Calculated properties

| Formula | Symmetry | measured | Theory | Result |
|---|---|---|---|---|
| Rb2Cu2GeS4 | C222 | - | rev-vdW-DF2 | calculated density 4.14 g cm⁻³; energy relative to the most stable decomposition products 44 meV per atom |
| orthorhombic silicon disulfide | - | density 2.02 g/cm³ (orthorhombic), cohesive energy 4.21 eV per atom (heats of formation) | r2SCAN+rVV10 | calculated density 2.10 g cm⁻³; energy relative to the most stable decomposition products 7 meV per atom; cohesive energy 4.40 eV atom⁻¹ |
| AlSnF5 | Imma | - | r2SCAN+rVV10 | calculated density 3.61 g cm⁻³; energy relative to the most stable decomposition products 116 meV per atom; cohesive energy 4.83 eV atom⁻¹ |
| monoclinic RbGaSe2 | C2/m | - | r²SCAN | calculated density 3.86 g cm⁻³; energy relative to the most stable decomposition products 53 meV per atom; cohesive energy 3.26 eV atom⁻¹ |
| monoclinic KVWO6 | Cm | - | r2SCAN+rVV10 | calculated density 4.80 g cm⁻³; energy relative to the most stable decomposition products 25 meV per atom; cohesive energy 5.93 eV atom⁻¹ |
| orthorhombic Cs2NaAlSb2 | Ibam | - | r²SCAN | calculated density 4.13 g cm⁻³; energy relative to the most stable decomposition products -64 meV per atom; cohesive energy 2.49 eV atom⁻¹ |
| tetragonal SrRh2Ge2 | I4/mmm | - | r²SCAN | calculated density 7.64 g cm⁻³; energy relative to the most stable decomposition products -110 meV per atom; cohesive energy 4.94 eV atom⁻¹; DOS at the Fermi level 0.27 per eV per atom |
| hexagonal MnPtGe | P-62m | - | r²SCAN | calculated density 11.43 g cm⁻³; energy relative to the most stable decomposition products 43 meV per atom; cohesive energy 4.73 eV atom⁻¹; DOS at the Fermi level 0.37 per eV per atom |